Simulation summary

Within DFT-PBEsol, the (100) surface plane of tetragonal CoFeTa4 (I422) (12.1 Å thick) is found to have a density of states within about 0.2 eV of the Fermi level of 1.104 states/eV per atom. Within DFT-PBEsol, the (110) surface plane of tetragonal AlPd2Y3 (P4/mmm) (9.8 Å thick) is found to have a density of states within about 0.2 eV of the Fermi level of 0.626 states/eV per atom. The (11-20) surface plane of rhombohedral MoSiC2 (R3m) (9.3 Å thick) was studied in DFT (LDA), where its density of states within about 0.2 eV of the Fermi level equals 0.460 states/eV per atom. The (100) surface plane of orthorhombic Ce2LiO3H (Immm) (3.4 Å thick) was studied in BEEF-vdW, where its density of states within about 0.2 eV of the Fermi level equals 1.129 states/eV per atom, its spin polarisation near the Fermi level equals 81.33 % and its largest spin moment on one atom equals 0.896 μB. Within rev-vdW-DF2, Sc4Ir3 (R-3m) is found to have a density of states within about 0.2 eV of the Fermi level of 0.586 states/eV per atom. Within DFT-r2SCAN, the (100) surface plane of orthorhombic CuLa3 (Pnma) (10.5 Å thick) is found to have a density of states within about 0.2 eV of the Fermi level of 1.256 states/eV per atom. Within r2SCAN+SOC, the (11-20) surface plane of hexagonal PtZrGe (P63mc) (6.4 Å thick) is found to have a density of states within about 0.2 eV of the Fermi level of 0.738 states/eV per atom. Within HISS, the (010) surface of Sc2RuGeSi (C2/m) (6.1 Å film) is found to have a density of states within about 0.2 eV of the Fermi level of 0.443 states/eV per atom. The (110) surface plane of orthorhombic Ga3Ru2Ca (Cmcm) (18.1 Å thick) was studied in DFT-PBEsol, where its density of states within about 0.2 eV of the Fermi level equals 0.605 states/eV per atom. Within WC, the (10-10) surface plane of hexagonal CuAu3 (P63/mmc) (9.7 Å thick) (remark: doubtful) is found to have a density of states within about 0.2 eV of the Fermi level of 0.289 states/eV per atom. Within DFT-HSE06, the (101) surface plane of tetragonal TiMg (P4/nmm) (10.9 Å thick) is found to have a density of states within about 0.2 eV of the Fermi level of 0.404 states/eV per atom. Within DFT-r2SCAN, a (001) film of Ag4SnSe5 (about 8 Å thick) is found to have a density of states within about 0.2 eV of the Fermi level of 0.524 states/eV per atom. The (100) surface plane of tetragonal WNb2Si2 (P4/mbm) (13.1 Å thick) was studied in DFT-r2SCAN, where its density of states within about 0.2 eV of the Fermi level equals 0.446 states/eV per atom. Within r2SCAN+rVV10, the (001) surface plane of tetragonal AuTi2 (I4/mmm) (22.3 Å thick) is found to have a density of states within about 0.2 eV of the Fermi level of 0.973 states/eV per atom. A (100) film of PtCo2Si2 (~13 Å thick, indexed on the ordered crystal's axes, outermost Co replaced by Ir) was studied in rev-vdW-DF2, where its density of states within about 0.2 eV of the Fermi level equals 0.644 states/eV per atom. The (100) surface plane of tetragonal PtIr2Fe (I-4m2) (7.6 Å thick) was studied in DFT-PBEsol, where its density of states within about 0.2 eV of the Fermi level equals 1.142 states/eV per atom, its spin polarisation near the Fermi level equals -14.31 % and its largest spin moment on one atom equals 3.046 μB. hexagonal Zn6TaTi2 (P6/mmm) was studied in optPBE-vdW, where its density of states within about 0.2 eV of the Fermi level equals 0.757 states/eV per atom. The (100) surface plane of tetragonal Fe4YAs2 (P42/mnm) (3.6 Å thick) was studied in DFT-r2SCAN, where its density of states within about 0.2 eV of the Fermi level equals 0.799 states/eV per atom, its spin polarisation near the Fermi level equals -38.24 % and its largest spin moment on one atom equals 2.942 μB. Within AM05, a (11-20) film of PdPtMg4Ge2 (thickness ≈ 9 Å) is found to have a density of states within about 0.2 eV of the Fermi level of 0.224 states/eV per atom. Within DFT (LDA), the (11-20) surface plane of rhombohedral GaTi2N (R3m) (8.9 Å thick) is found to have a density of states within about 0.2 eV of the Fermi level of 0.621 states/eV per atom. Within DFT (LDA), the (100) surface plane of tetragonal IrNbSr (P4/nmm) (4.5 Å thick) is found to have a density of states within about 0.2 eV of the Fermi level of 1.522 states/eV per atom. The (010) surface of SrCa3Zn (Cm) (6.2 Å film) was studied in AM05, where its density of states within about 0.2 eV of the Fermi level equals 1.029 states/eV per atom. A sheet of trigonal NiTeS (P3m1) (1-layer) was studied in rVV10, where its density of states within about 0.2 eV of the Fermi level equals 0.680 states/eV per atom. Within r2SCAN-L, tetragonal Ni5Ir4 (I4/mmm) is found to have a density of states within about 0.2 eV of the Fermi level of 1.566 states/eV per atom. Within DFT-PBEsol, Y3Ru2Ge4 (C2/m) is found to have a density of states within about 0.2 eV of the Fermi level of 0.479 states/eV per atom, a shear modulus (Hill average) of 57.78 GPa, a Young's modulus (Hill average) of 147.9 GPa, a Poisson's ratio (Hill average) of 0.280, a longitudinal speed of sound in a polycrystal of 5.094 km/s and a transverse speed of sound in a polycrystal of 2.817 km/s. monoclinic TaPdF6 (C2/m) was studied in rVV10 (remark: doubtful: the average over energy may be far from the value at the Fermi level itself, and can even change the other way), where its density of states within about 0.2 eV of the Fermi level equals 0.793 states/eV per atom. The (001) surface of Nb2Mo3Si10 (Fmmm) (11.4 Å film) was studied in DFT-r2SCAN, where its density of states within about 0.2 eV of the Fermi level equals 0.367 states/eV per atom. The (110) surface plane of tetragonal La2PAs (P4/mmm) (9.1 Å thick) was studied in WC, where its density of states within about 0.2 eV of the Fermi level equals 0.055 states/eV per atom. Within DFT-PBEsol, the (110) surface plane of tetragonal Ru2VNb (P4/mmm) (4.1 Å thick) is found to have a density of states within about 0.2 eV of the Fermi level of 1.437 states/eV per atom. Within DFT-PBEsol, tetragonal AlCu3Co (I4mm) is found to have a density of states within about 0.2 eV of the Fermi level of 0.728 states/eV per atom, a spin polarisation near the Fermi level of -55.74 % and a largest spin moment on one atom of 1.638 μB. Within DFT-HSE06, SrMgZnGe2 (I-4m2) is found to have a density of states within about 0.2 eV of the Fermi level of 0.196 states/eV per atom. The (0001) surface plane of rhombohedral Pt6Y2P (R-3m) (5.7 Å thick) was studied in DFT-r2SCAN (remark: doubtful), where its density of states within about 0.2 eV of the Fermi level equals 0.309 states/eV per atom.